First-principles data

| compound | space group | case | method | remark | result |
|---|---|---|---|---|---|
| NiIn3 | P4_2/mnm | - | LDA | doubtful: the average over energy may be far from the value at the Fermi level itself, and can even change the other way | DOS near E_F (about ±0.4 eV) 0.492 states/eV per atom |
| rhombohedral La2MnNiO6 | R-3 | Co-for-Ni substitution (Co_Ni), 1 in 4 | HSE | doubtful: the run may have ended in a false, metastable or unconverged electronic or spin state | calculated E_gap (HOMO-LUMO) 0.000 eV; total spin magnetic moment of the cell 19 μ_B; maximum site-projected spin moment 3.124 μ_B |
| (11-20)-oriented Sn3P4 surface | R-3m | 8.2 Å film | HISS | - | ionization energy 5.09 eV |
| (110)-oriented Cu2HgGeS2Te2 surface | Fmm2 | 11.6 Å film | GGA-PBEsol | - | calculated minimum vertical band gap 0.659 eV |
| ZnGa2SnN4 | I-4 | neutral O interstitial, 40-atom cell | DSH | - | calculated widest band gap in the vicinity of the Fermi level 2.205 eV; calculated E_gap (HOMO-LUMO) 2.205 eV |
| Pd3Zn2O8 | C2/m | neutral native Pd interstitial (Pd_i), 26-atom cell, from the pure elements | mBEEF | doubtful: it includes the strain energy of another functional's geometry | formation enthalpy 2.87 eV |
| Ga4Al4P7As | Cm | C-for-P substitution (C_P) (site 6 of 7), 1 in 21 | r²SCAN | - | substitutional energy 2.55 eV |
| AlGa2N3 | Cmc21 | (100) surface, 14.2 Å film | MACE-MPA-0 (machine-learned potential) | - | surface energy per unit area 1.60 J/m2 |
| Fe6Co | I4/mmm | - | EAM (force field) | - | shear modulus (VRH average) 77.22 GPa; Hill Young's modulus E_H 201.8 GPa; C11 226.0 GPa; C12 147.3 GPa; C13 147.2 GPa; C33 226.9 GPa |
| VRh4Pt4 | I4/mmm | (110) surface, 17.3 Å film | r²SCAN | - | mean distance to the closest neighbouring atom 2.617 angstrom; distance between the top and bottom atomic planes of the slab 15.24 angstrom; minimum nearest-neighbour distance 2.580 angstrom |
| Rh8Co | I4/mmm | (100) surface, 8.0 Å film | HSE | not the ground state; doubtful | total magnetic moment per atom 1.51 μB/atom |
| Fe6B2Ge | Immm | Al-for-B substitution (Al_B) (next to 1 B and 8 Fe), 1 in 8 | HSE | - | DOS near E_F (about ±0.4 eV) 0.289 states/eV per atom; electron spin polarization in an energy window around E_F -31.48 %; total spin magnetic moment of the cell 66.08 μ_B; maximum site-projected spin moment 3.163 μ_B |